First-principles data

Ar diffusion in fcc Rh (bulk); DFT (PBEsol) (remark: the same calculation in r2SCAN missed its lab check); Em(Ar_Rh–V_Rh): 2.48 eV